DFT results

In3Al2PSb4 (C2, #5), under biaxial strain of +1.5% in the (001) plane by WC (remark: doubtful: the gap is so narrow that the bands may be inverted) → mean electron effective mass 0.03 electron masses
C6H6BrN (P21/m, #11), P = 6 GPa by rVV10 → mean electron effective mass 2.48 electron masses
Ga5Al3Se5S3 (P3m1), at 3 GPa by r2SCAN+D3(BJ) (remark: doubtful) → mean electron effective mass 0.55 electron masses
ScNbO4 (Cmmm, #65), uniaxially strained by +0.8% along [100] by HLE16 → mean electron effective mass 0.94 electron masses
wurtzite ZnTe (P63mc, #186), under biaxial strain of -3% in the (11-20) plane by GGA-PBEsol → mean electron effective mass 0.18 electron masses [lab value: unstrained ZnTe (F-43m): electron mass = 0.124 m_e (conduction band edge)]
NiAs-type MgTe (P63/mmc, #194), +4.5% (0001) biaxial strain, out-of-plane dimension fixed by r2SCAN meta-GGA → mean electron effective mass 0.29 electron masses
C10H22MnN4O16P4 (P-1), at 5 GPa by HSE06 hybrid DFT (remark: doubtful) → mean electron effective mass 6.82 electron masses
HfZrTi2O8 (Cm, #8), under biaxial strain of -0.8% in the (001) plane by GGA-PBEsol → mean electron effective mass 0.82 electron masses
C7H3IN4 (P21, #4), P = 4.5 GPa by HISS (remark: doubtful) → mean electron effective mass 2.23 electron masses
Ba2CPNIBr (Pm) by r2SCAN meta-GGA → mean electron effective mass 1.58 electron masses
AgNCO (Cmcm, #63), P = 8 GPa by M06-SX → mean electron effective mass 0.55 electron masses
C6H9N3S2 (P21, #4), under biaxial strain of -1.2% in the (001) plane by DFT-LDA → mean electron effective mass 2.69 electron masses
Li4YSc3Te8 (C2/m) by GGA-PBEsol → mean electron effective mass 0.34 electron masses
Ba3MoO6 (C2/m, #12), under +4.5% shear between [100] and [010] by GGA-PBEsol → mean electron effective mass 0.81 electron masses
HfSnO4 (Pm, #6) by GGA-PBEsol (remark: doubtful: the cells may differ in a second way, such as a distortion that only some of them made, so their differences needn't come from the stated change) → mean electron effective mass 0.31 electron masses
SrSnO3 (Imma, #74), under biaxial strain of -2% in the (100) plane by mBJ → mean electron effective mass 0.38 electron masses